First-principles data

Calculations on an In atom (bonded to 6 O; 3.85 Å from the defect) at an O vacancy (charge +2; the missing O was bonded to 4 In and 1 Ga; nearest metals Ga at 2.2 Å, In at 2.2 Å, In at 2.4 Å, In at 2.5 Å and In at 2.6 Å) in amorphous In-Ga oxide (In:Ga = 3:1) with LAK on r2SCAN geometries (remark: such values missed their lab check, which had only other elements; a learned potential made the glass; includes a lasting rearrangement of the glass) yield a ¹¹⁵In quadrupolar coupling constant C_Q of -279 MHz. Calculations on CCHCHCHCCH2CH2CO* + O* -> CCHCHCHCCHCH2CO* + OH* on Rh (111) with harmonic transition-state theory on rev-vdW-DF2 (remark: this method missed its lab check on barriers) yield a 200 °C forward rate constant per site at unit coverages, log10(k/s⁻¹) of 1.9, a 300 °C forward rate constant per site at unit coverages, log10(k/s⁻¹) of 3.9, a 400 °C forward rate constant per site at unit coverages, log10(k/s⁻¹) of 5.3 and a log10 kb (s⁻¹ per site, unit coverages) at 300 °C of 4.6. Calculations on the reaction dmap* + CH3OH* → Hdmap* + CH3O* on Ni(111) (Hdmap: 1-dimethylamino-2-propanol, dmap: 1-dimethylamino-2-propoxide) with r2SCAN+rVV10//rev-vdW-DF2 (remark: not checked against measurements) yield a ΔE_rxn (species adsorbed separately) of 0.42 eV. With r2SCAN+rVV10, we obtain for titanium-doped tetragonal-phase Hf0.5Zr0.5O2 (P42/nmc), doping level 6.25% of cation sites (Hf15Zr15Ti2O64 SQS supercell, one configuration, matched to the polar phase's (001) plane at +1% biaxial strain, own lowest-energy orientation) (remark: the tetragonal cell is distorted, and is tetragonal only on average) a crystal volume per cation-sublattice site of 33.84 Å3 and an average biaxial film stress σf (compressive negative) of 1.4 GPa. Calculations on SiClF2 on CsCl-structured RuSi(110), mixed Ru/Si termination with r2SCAN+rVV10//rev-vdW-DF2 (remark: the same calculation in rev-vdW-DF2 missed its lab check) yield an E_form using HF, SiH4, HCl and H2 gases as references of -4.97 eV. Calculations on the reaction Ta(CH3O)5(g) + 4 SiH3Cl(g) → TaSi2(s) + 2 SiCl2(g) + 5 CO(g) + 27/2 H2(g) with optB88-vdW//rev-vdW-DF2 (remark: this method missed its lab check, putting depositions too far uphill) yield a ZPE-uncorrected reaction energy (electronic energies only) of 12.94 eV, a reaction free energy at 200 °C with each gas at 1 bar of 1.49 eV, a reaction free energy at 300 °C with each gas at 1 bar of -0.44 eV and a reaction free energy at 400 °C with each gas at 1 bar of -2.40 eV. With ωB97M(2) with measured sublimation enthalpies, we obtain for the reaction MoO2I2(g) + 4 BH3(g) → Mo(s) + 2 BH2OH(g) + 2 BH2I(g) + H2(g) (remark: the same calculation in ωB97M-V missed its lab check) a heat of reaction at 298 K (ΔH) of -4.03 eV. Calculations on a Mg-on-Sc substitution (Mg_Sc) in scandium trialuminide (space group Pm-3m) (chemical-potential range limited by precipitation of the pure elements or by vacancies forming spontaneously, without other compounds as competing phases) with PBEsol on r2SCAN geometries (remark: not checked against measurements) yield a heat of solution of bulk magnesium at the Al-rich limit of 0.37 eV and a heat of solution of bulk magnesium at the Sc-rich limit of 2.27 eV. Calculations on the gas-phase reaction PH2(NEtMe) → PH3 + MeN=CHMe with r2SCAN-D4//PBE0-D3(BJ) (remark: not checked against measurements) yield a ΔH‡ (298 K), one step of 305.6 kJ/mol. With one-shot HSE06 on r2SCAN+rVV10 orbitals and geometries, we obtain for a free-standing (001) film of 6 cation layers cut from polar orthorhombic (Pca21) Hf0.5Zr0.5O2 (polar axis c, Hf and Zr in alternate planes, with 2 × (O replaced by 2 F) on each face per 26 Å² cell, faces named by its polarization as cut) (remark: not checked against measurements; the film left that phase as it relaxed, and what it became depends on the search; the k-mesh can miss a band edge) an IE (positive polar face) of 8.54 eV, an IP (P⁻ surface) of 8.54 eV, an electron affinity of the positive polar surface of 2.89 eV, an electron affinity of the negative polar surface of 2.89 eV and a calculated bandgap energy (counting any surface states) of 5.64 eV. Calculations on c-[CH(SiH2)CHCHCHCH] adsorbed on MnP-structured RhSi(011) with Si termination (axis order b < a < c) with rev-vdW-DF2 yield a minimum adsorbate–surface Si–Rh distance of 2.37 Å, a minimum adsorbate–surface C–Si distance of 1.93 Å, a minimum adsorbate–surface C–Rh distance of 2.46 Å, a longest Si–H bond in the adsorbed species of 1.58 Å, an intramolecular Si–C bond length of the adsorbed species of 1.92 Å and a largest C-C bond length inside the adsorbate of 1.57 Å. With RPBE on rescaled r2SCAN geometries, we obtain for an isolated 3.11 nm thick (110) slab of copper dialuminide (space group I4/mcm) (29-layer slab, Al-terminated on both sides, outermost Al–Al interlayer spacing 1.35 Å before relaxation) a density of states at the Fermi level of 0.364 states/(eV atom). With RPBE at r2SCAN's lattice, we obtain for a pair made of an interstitial H atom and a Cd-on-Ga substitution (H_i–Cd_Ga) in wurtzite gallium mononitride (charge 0, Cs symmetry, local vibrational mode: the 2nd highest of 4, a bend or wag of H across its bond to N) a harmonic wavenumber ν̃ of 997 cm⁻¹. With r2SCAN+rVV10, we obtain for the band of the skeletal bend at Mo bonded to five C and O (mixed with the skeletal bend at C bonded to Mo and O; one mode per cell) at the reacting site after the step Mo(CO)6 → Mo(CO)5* + CO on SiO2(101) (α-cristobalite, 4.9 single silanols/nm²) (computational cell 1.6 nm² in area) (remark: such values missed their lab check in r2SCAN+rVV10; the product may have lower forms) a band position (harmonic approximation) of 645 cm⁻¹ and a harmonic wavenumber after deuteration (H → D) of 643 cm⁻¹. Calculations on O3 adsorbed on monolayer MoS2 (freestanding) (non-dissociative adsorption, θ = 0.72 nm⁻²) with r2SCAN+rVV10 (remark: not checked against measurements; at best metastable, as a reacted form is lower in r2SCAN+rVV10) yield an E_slab+ads − E_slab − E_ads,free of -0.27 eV. Calculations on the gas-phase dissociative electron attachment e⁻ + NiCl2(cod) → NiCl(cod)⁻ (rearranged) + Cl (cod: 1,5-cyclooctadiene) with r2SCAN-D4//ωB97X-D3(BJ) (remark: not checked against measurements; the double hybrid and the other functionals disagree) yield a thermochemical threshold at 0 K of 1.78 eV.